Crystal  Space group  Case  Theory  Electron affinity [eV]
trigonal BaTiV2O8  P-3m1, #164  (10-10) facet, 4.8 Å thick film  r2SCAN  3.86